Task: estimate the rev-vdW-DF2 on r²SCAN+rVV10 geometries result for one Ta atom on suspended single-layer 1H-MoS2 with a vacancy cluster of one Mo plus its six nearest-neighbour S atoms (remark: the same calculation in r2SCAN+rVV10 missed its lab check; the empty opening is metastable).
Answer: binding energy (at its deepest site, against the free atom, positive if bound) 9.87 eV, energy relative to the free atom (at the transition state for passing through) -9.09 eV, energy relative to an adatom on the pristine sheet (at its deepest site) -6.70 eV and energy relative to an adatom on the pristine sheet (at the transition state for passing through) -5.92 eV

Q: What does CCSD(T)//ωB97X-D3(BJ) give for the gas-phase conversion of RhCl(CO)2 to Rh(SiHCl2)(CO)2 via silylation by SiH2Cl2 with release of HCl (remark: not checked against measurements)?
A: The reaction enthalpy at 298 K is 6.7 kJ/mol.

Task: estimate the rev-vdW-DF2 result for bond scission in Mo(H2O)N* to give MoN* and H2O* on a β-Mo2N(001) slab terminated by Mo and N atoms.
Answer: Mo-O distance in the transition state (breaking bond) 2.91 Å, magnitude of the transition state's imaginary frequency (rigid slab) 135 cm-1, net Bader charge on the adsorbate in the transition state -0.57 e and zero-point correction to the forward barrier -0.04 eV

Task: estimate the r²SCAN+rVV10 result for the etch step (*Si)2(*SiH)SnF + HF(g) + H2O(g) → (*Si)2SnF2 + *SiH2 + H2O(g) (HF breaking the Sn-Si dimer bond, with H2O as the proton's relay; Sn in place of the reacting Si atom) on Si(100)(2×1) with two H atoms per dimer (one on each Si) (1.18 nm² slab model) (remark: not checked against measurements).
Answer: co-adsorption energy of both molecules before reaction (negative if bound) -1.12 eV, reaction energy (from the separated reactants to the separated products) -0.58 eV, reaction energy (from the separated reactants to the adsorbed products, before desorption) -1.02 eV and desorption energy of the gaseous product 0.44 eV